SiCl3(ads) on TaSi2(10-12) with Si termination was studied in rev-vdW-DF2, where its nearest surface Ta distance from adsorbate Si equals 2.63 Å and its d_max(Cl-Si) within the adsorbate equals 2.12 Å.

Within r²SCAN+rVV10, SiH4 on bare θ-TaN(0001) with an Ta outermost layer (undissociated, 1.12 molecules/nm²) (remark: the surface is metastable, as it has a lower form; at best metastable, as a reacted form is lower in r2SCAN+rVV10) is found to have a minimum Si-Ta distance between adsorbate Si and surface Ta of 2.56 Å, a minimum H-Ta distance between adsorbate H and surface Ta of 1.87 Å and a maximum change in Si–H bond length upon adsorption of 0.240 Å.

Si2H6 on the bare tantalum (110) surface (coverage 0.81 per nm², reacted: split into Si2H2 (on Ta) and 4 × H (on Ta), 4 Si-H bonds opened) was studied in vdW-DF2, where its minimum Si-Ta distance between adsorbate Si and surface Ta equals 2.58 Å.